Calculated properties

Sb$_2$Te$_5$ (Fdd2, No. 43) by rev-vdW-DF2 => hole effective mass (harmonic mean over directions) 0.504 m_0
BeZn$_5$S$_4$Te$_2$ (P3m1, No. 156) by DFT-r2SCAN => hole effective mass (harmonic mean over directions) 0.350 m_0
ZrAs2O6F2 (P-3m1) by optB86b-vdW (remark: doubtful) => hole effective mass (harmonic mean over directions) 2.412 m_0
NaLiSn2Br6 (R3) by MS0 => hole effective mass (harmonic mean over directions) 0.785 m_0
ordered Mg$_{0.25}$Hg$_{0.125}$Zn$_{0.625}$Se (P3m1, No. 156) by SG4 => hole effective mass (harmonic mean over directions) 0.301 m_0
YInOSe$_2$ (P4/nmm, No. 129) by DFT-r2SCAN (remark: doubtful) => hole effective mass (harmonic mean over directions) 0.566 m_0
Zn4SnGe3N8 (P1) by TM => hole effective mass (harmonic mean over directions) 0.434 m_0
Cu$_2$CdI$_4$ (P$\bar{4}$2m, No. 111) by DFT-r2SCAN => hole effective mass (harmonic mean over directions) 0.702 m_0
Li$_2$CdSnTeSe$_3$ (Cm, No. 8) by DFT-r2SCAN (remark: doubtful) => hole effective mass (harmonic mean over directions) 0.470 m_0
Ag$_2$PdF$_3$Br (Amm2, No. 38) by DFT-PBEsol (remark: doubtful) => hole effective mass (harmonic mean over directions) 1.558 m_0
RbMg$_4$As$_3$ (P4/mmm, No. 123) by r2SCAN+D4 => hole effective mass (harmonic mean over directions) 0.748 m_0
Al3P2N (P-4m2) by DFT-PBEsol (remark: doubtful) => hole effective mass (harmonic mean over directions) 0.541 m_0